Computed values

We ran optB88-vdW//r²SCAN+rVV10 on the reaction C3H7Cl2OSi* + H2 → C3H8Cl2OSi + H* at a full inhibitor layer of trichloro(propyl)silane (bound by Si(nPr)Cl3 + H* → SiC3H7Cl2* + HCl; 2.7 per nm²) on OH-terminated amorphous Al$_{2}$O$_{3}$ (7.2 OH nm⁻²) (1.11 nm² cell) (remark: r2SCAN+rVV10 missed its lab check on layers' densities and losses; one patch of a glass that a learned potential made; the slab has a lower form) and found that its activation barrier relative to the adsorbed state is 2.29 eV, its E$_{TS}$ relative to the separated reactants is 2.12 eV, its reaction energy from the separated reactants to the adsorbed products is 2.08 eV, its energy of the separated products relative to the separated reactants is 2.64 eV and its energy required to desorb the gaseous product is 0.57 eV.
We ran PBE0-D3(BJ) on gaseous Os(CO)5 and found that its shortest centre–ligand Os–C bond length is 1.936 Å, its longest Os–C coordination distance at the Os center is 1.952 Å, its q(Os) of the central atom, IAO is 0.62 e and its Bader partial charge on the Os centre is 0.91 e.